crystal & space group & case & method & adsorption energy of whole CO in RPBE [eV] \\
\hline
Mn$_5$Si$_3$B & P6$_3$/mcm, no. 193 & (11-22)-oriented surface & RPBE & -1.48 \\